Computed values

[r2SCAN+rVV10] monoclinic C9H7N3O (C2/c): minimum hydrogen–nitrogen bond distance d_min = 1.04 Å, minimum carbon–hydrogen bond distance d_min = 1.08 Å, minimum carbon–oxygen bond distance d_min = 1.24 Å, minimum carbon–nitrogen bond distance d_min = 1.30 Å, smallest carbon–carbon separation d_min = 1.38 Å